[r²SCAN+rVV10] free-standing HfO2 slab (parent phase: polar orthorhombic Pca21, orientation: (101), cation layers: 4), c as polar axis, positive polar surface functionalized with OH⁻ and negative one with H⁺, areal density 1 per 36 Å² each (remark: not checked against measurements): surface stress along the 5.01 Å cell edge (tensile positive) = 0.08 N/m, tension-positive surface stress at right angles to the cell's 5.01 Å side = 5.06 N/m, absolute shear surface stress along the 5.01 Å lattice vector = 1.65 N/m